| Formula | Case | Method | Remark | Result |
|---|---|---|---|---|
| amorphous In-Ga-Zn oxide (In:Ga:Zn = 3:1:2) | Ga atom (bonded to 4 O at 1.84 to 1.91 Å), defect-free, quenched sample 3 | HSE06 on r2SCAN geometries | such values missed their lab check; a learned potential made the glass; the sign means little, as η is near 1 | C_Q (e²qQ/h) of ⁷¹Ga -15.4 MHz |
| bare Mo(110) versus amorphous Si3N4 with 4.3 NH2 and 4.3 NH per nm² | initial uptake of MoCl5 after the inhibitor N,N-dimethylaniline (100 Pa; a full layer wherever it stays), precursor at 10 Pa | transition-state theory on rev-vdW-DF2//r2SCAN+rVV10 (no better than guessing on published processes) | this method missed its lab check on sticking probabilities; first steps on ideal surfaces, not a film's selectivity; one patch of a glass that a learned potential made; the limits are for a further step that takes 1 s or no time; the slab has a lower form; this approach missed its lab check on selectivity; uptake on Mo(110) may be too high; uptake on Si3N4 may be too high | log10 uptake-rate ratio, Mo(110) over Si$_3$N$_4$, at 400 °C (lower bound) -1.2; log10 uptake-rate ratio, Mo(110) over Si$_3$N$_4$, at 550 °C (lower bound) -4.4; upper estimate of log10 of the uptake rate on Mo(110) relative to Si$_3$N$_4$ at 400 °C 0.5; upper estimate of log10 of the uptake rate on Mo(110) relative to Si$_3$N$_4$ at 550 °C 1.4 |
| vacuum-separated HfO$_2$ (001) slab containing 7 cation layers and constructed from the monoclinic structure (space group P21/c) | bare | one-shot HSE06 on r2SCAN+rVV10 orbitals and geometries | not checked against measurements; the k-mesh can miss a band edge | mean ionization potential (IP) of the top and bottom surfaces 8.16 eV; electron affinity E$_{vac}$ − E$_C$ (avg. of both sides) 2.77 eV; calculated electronic band gap (counting any surface states) 5.38 eV |
| V_OH defect (one H inside an O vacancy) in amorphous In$_2$O$_3$ | mean over sites | HISS | a learned potential made the glass; not checked against measurements; in r2SCAN it would probably ionise first at most sites | lowest single-jump barrier, M–H → M′–H, charge +1 1.90 eV |
| cubic BN | substitutional Cu on the B site | hybrid DFT (HSE06) | this method missed its lab check on levels | zero-phonon transition energy for hole capture by the q = -2 defect 3.74 eV; relaxation energy for hole capture in charge state -2 0.44 eV; average phonon energy for hole capture in charge state -2 140 meV; Huang–Rhys factor S (lower bound, hole capture, q = -2) 3.2; classical hole capture barrier (q = -2) 6.13 eV; free-to-bound emission peak (radiative hole capture, initial q = -2) 3.29 eV |
| initially clean Al(110) after adsorption of 26.7 O atoms per nm² | removal of one surface atom as Al(g), 0.90 nm² cell | rev-vdW-DF2//r2SCAN+rVV10 | not checked against measurements; a rebuilt layer, which a real surface needn't reach; an upper bound | energy required for removal at the least strongly held site found, any ligands being taken from the surface 5.38 eV |
| SiO2 on GaN(1-100) | model's 14 Si atoms bonded to three O and one N in the amorphous SiO2 in a stack | PBEsol on HSE06 geometries | atoms' shifts narrowly missed their lab check; one small model of the interface; the frozen core made Si's shifts 12% too large in test molecules | mean initial-state Si 2p binding energy shift relative to the average in the amorphous SiO$_2$ interior -0.08 eV; minimum Si 2p binding energy shift without final-state screening, measured from the average line inside the amorphous SiO$_2$ -0.43 eV; maximum initial-state Si 2p XPS chemical shift, measured from the mean peak position inside the amorphous SiO$_2$ 0.66 eV |
| gas-phase reaction GaCl3(NH3) → GaCl3 + NH3 | - | PBE0-D3(BJ) | - | Ga-N bond length to the leaving ligand in the reactant 2.061 angstrom; Σ(Wiberg-Mayer bond orders) to the leaving ligand 0.44; relaxed force constant of the bond that breaks 124 N/m; Bader charge of the leaving ligand in the reactant 0.16 e; electronic dissociation energy to unrelaxed fragments 165 kJ/mol |
| electron-induced heterolytic cleavage CH$_2$Br$_2$ → CH$_2$Br⁺ + Br⁻ in the gas phase | - | ωB97M-V//ωB97X-D3(BJ) | not checked against measurements | thermochemical threshold at 0 K 8.02 eV |
| reaction Ni(dmap)2(g) + SiH3N(CH3)2(g) → NiSi(s) + 2 CH3N(CH3)CH2C(CH3)O(g) + CH3NCH2(g) + 3 H2(g) | dmap: 1-dimethylamino-2-propoxide | optB88-vdW//rev-vdW-DF2 | this method missed its lab check, putting depositions too far uphill | reaction energy from total electronic energies 1.56 eV; reaction free energy at 200 °C with each gas at 1 bar -2.04 eV; reaction free energy at 300 °C with each gas at 1 bar -2.67 eV; reaction free energy at 400 °C with each gas at 1 bar -3.30 eV |
| nickel-doped HfO$_2$, monoclinic P21/c polymorph, 6.25% cation-site substitution, 3.12% of O sites vacant as compensation | stress-free, one quasi-random Hf30Ni2O62 cell | r2SCAN+rVV10 | - | mean static dielectric constant at fixed strain 16.5; minimum principal value of the static relative permittivity tensor at fixed strain 13.9; intermediate principal static dielectric constant (strain-clamped) 17.3; highest principal static relative permittivity at constant strain 18.4 |
| the reaction WCl5* + SiI3* → WCl4* + SiClI3* on Si-terminated tetragonal WSi2(112) | - | optB88-vdW//rev-vdW-DF2 | the same calculation in rev-vdW-DF2 missed its lab check; a much lower path may exist; a reactant or product has no intact minimum; further bonds break past the saddle | activation barrier with respect to the separately adsorbed reactants 1.19 eV |
| gas-phase dissociative electron attachment e⁻ + AlCl2(dmp) → AlCl(dmp) + Cl⁻ | dmp: 3-dimethylaminopropyl | r2SCAN-D4//ωB97X-D3(BJ) | not checked against measurements | thermochemical threshold at 0 K 1.75 eV |
| clean amorphous InGaZnO$_4$ | C atom (in C6H15InN; bonded to 2 H, N and C) of reacted (3-dimethylaminopropyl)dimethylindium (split into C6H15InN (on O) and CH3 (on In)), coverage 0.86 per nm² | r2SCAN+rVV10 | one small patch, and a learned potential made the glass; other products may be lower | smallest bond length d(C–H) 1.09 angstrom; d$_{max}$(C–H) 1.10 angstrom; internuclear distance of the carbon-nitrogen bond 1.48 angstrom; C-C bond distance 1.53 angstrom; height above the topmost non-hydrogen atom of the adsorbate-free surface 1.3 angstrom |
| amorphous SiO$_2$ surface bearing 4.1 OH groups per nm² | reaction O-H* + Ru(cymene)(chd) → O-Ru(cymene)(chd·H)* (Ru(cymene)(chd) = (1,3-cyclohexadiene)(p-cymene)ruthenium) at a full inhibitor layer of bis(dimethylamino)dimethylsilane (bound by SiMe2(NMe2)2 + H* → SiC4H12N* + C2H7N; 2.1 per nm²), less one molecule per cell,, 1.45 nm² cell | r2SCAN+rVV10 | not checked against measurements; one patch of a glass that a learned potential made; the reference layer relaxed to a lower form; the slab has a lower form | TS energy relative to separated reactants -0.07 eV; transition-state energy relative to the adsorbed state 0.88 eV; transition-state destabilization by the inhibitor (positive if raised), inhibited minus uninhibited surface at their respective best sites 0.57 eV; ΔE$_{rxn}$ (separated reactants → adsorbed products) -0.28 eV |
| gaseous Se(NH2) | name: amidoselenium | ωB97X-D3(BJ) | - | Hirshfeld charge on Se -0.05 e; amido ligand charge (Hirshfeld) 0.05 e; Hirshfeld ρ$_s$(Se) 0.74; Hirshfeld spin population of the amido group 0.26 |